Crystal	Space group	Case	Method	Result
In$_{4}$BiSb$_{2}$Se	I$\bar{4}$2m	ε$_{biax}$ = -1% in the (100) plane	PET-OMAD-S (machine-learned potential)	lowest optical phonon at the zone centre (negative if imaginary) 37.02 cm⁻¹
CaZr$_{2}$TeO$_{8}$	Cmmm	ε$_{biax}$ = -3% in the (001) plane	SevenNet-l3i5+D3(BJ) (machine-learned potential)	lowest optical phonon at the zone centre (negative if imaginary) -34.21 cm⁻¹
SrNb$_{2}$S$_{6}$	C2/m	-	PBEsol	lowest optical phonon at the zone centre (negative if imaginary) 48.70 cm⁻¹
GeBi$_{2}$SeTe$_{3}$	R3m	ε$_{biax}$ = +3.6% in the (11$\bar{2}$0) plane, all other strains zero	r²SCAN+rVV10	lowest optical phonon at the zone centre (negative if imaginary) 22.28 cm⁻¹
MoRu2Ni2	I4mm	+3% shear strain between [001] and [110]	PET-OMat-S (machine-learned potential)	lowest optical phonon at the zone centre (negative if imaginary) 107.9 cm⁻¹
ScZrF$_{6}$	Fm$\bar{3}$m	-	SevenNet-0 (machine-learned potential)	lowest optical phonon at the zone centre (negative if imaginary) -28.62 cm⁻¹
Cd$_{4}$MgTe$_{5}$	I$\bar{4}$m2	-	r²SCAN	lowest optical phonon at the zone centre (negative if imaginary) 29.90 cm⁻¹; mean electronic relative permittivity 6.878; long-wavelength refractive index (mean over directions) 2.623
Ga$_{5}$AlAs$_{4}$Sb$_{2}$	Pmm2	using the Ga$_{5}$AlP$_{4}$Sb$_{2}$ cell parameters	MACE-MPA-0 (machine-learned potential)	lowest optical phonon at the zone centre (negative if imaginary) 42.13 cm⁻¹